Crystal & Space group & Method & Minimum optical phonon frequency ω$_{min}$ at the Γ point (imaginary modes negative) [cm-1] \\
\hline
Sb4SeTe5 & P1 & SevenNet-0+D3(BJ) (machine-learned potential) & 27.53 \\
LuLaO$_{3}$ & No. 156 & MACE-MPA-0+D3(BJ) (machine-learned potential) & 85.69 \\